Calculations on monoclinic CdMg8O10Zn (C2/m, no. 12) with revPBE (remark: doubtful: it includes the strain energy of another functional's geometry) yield an energy relative to the composition-weighted average of Mg4ZnO5 and Mg4CdO5 in their Immm forms of 2.044 meV atom⁻¹.